Computed values

1. N on Si's site near the interface of SiO2 on Si(001) (model 3), Si side of interface 1, d = 3.9 Å: DFT-r2SCAN (remark: one site in one model; one charge is only metastable; the same calculation in HSE06 missed its lab check) +1/0 trap level above the silicon valence band edge -0.29 eV